Simulation summary

Within DFT-r2SCAN, CsRb3Gd4O8 (R-3m) is found to have a formation energy per atom of -2.85 eV/atom. Experiment gives Mn3Si (Fm-3m) a formation enthalpy of -114 kJ/mol, or -0.295 eV/atom (298 K). cubic Mn<sub>3</sub>Si (Pm-3n, no. 223) was studied in DFT-r2SCAN (remark: doubtful: the run may have ended in a false, metastable or unconverged electronic or spin state), where its formation energy per atom equals -0.05 eV/atom. Within DFT-HSE06, Cs2FeSe2O6 (R-3m) (remark: doubtful: it includes the strain energy of another functional's geometry) is found to have a formation energy per atom of -1.34 eV/atom. trigonal Sr<sub>3</sub>PbHf<sub>2</sub>O<sub>9</sub> (P-3m1, no. 164) was studied in DFT-r2SCAN, where its formation energy per atom equals -3.10 eV/atom. monoclinic Mg<sub>4</sub>Zr<sub>4</sub>CuPd<sub>7</sub> (Cm, no. 8) was studied in optPBE-vdW (remark: doubtful: it includes the strain energy of another functional's geometry), where its formation energy per atom equals -0.59 eV/atom. Within SCAN, cubic MnFe<sub>2</sub>Al (F-43m, no. 216) (remark: not the ground state) is found to have a formation energy per atom of -0.22 eV/atom. Within DFT (LDA), trigonal TaSn<sub>2</sub>SSe<sub>5</sub> (P3m1, no. 156) (remark: doubtful: it includes the strain energy of another functional's geometry) is found to have a formation energy per atom of -0.48 eV/atom. Within DFT-HSE06, tetragonal Ga<sub>2</sub>In<sub>2</sub>P<sub>3</sub>As (I-4m2, no. 119) is found to have a formation energy per atom of -0.38 eV/atom. Within DFT-r2SCAN, tetragonal Hf<sub>2</sub>Ni<sub>2</sub>Au (P4/mbm, no. 127) (remark: doubtful: it includes the strain energy of another functional's geometry) is found to have a formation energy per atom of -0.60 eV/atom. Within PET-OMAD-S (machine-learned potential), rhombohedral Sn<sub>2</sub>InN (R3m, no. 160) is found to have a formation energy per atom of 0.22 eV/atom. Within DFT-PBEsol, orthorhombic ZnAsP (I2<sub>1</sub>2<sub>1</sub>2<sub>1</sub>, no. 24) is found to have a formation energy per atom of -0.09 eV/atom. hexagonal V<sub>4</sub>AuAlGe<sub>2</sub> (P-6m2, no. 187) was studied in DFT-HSE06, where its formation energy per atom equals 0.00 eV/atom.